HSE06 hybrid DFT gives polar orthorhombic (Pca21) ZrO2 with Ti on 18.8% of the cation sites (stress-free, one quasi-random Zr26Ti6O64 cell, single domain, axis 1 the long one and 3 along the polarization as counted from fluorite) (remark: not checked against measurements) an elastic modulus C11 of 143 GPa, an elastic modulus C22 of 348 GPa, an elastic modulus C33 of 342 GPa, an elastic modulus C23 of 109 GPa, an elastic modulus C13 of 17 GPa and an elastic modulus C12 of 56 GPa.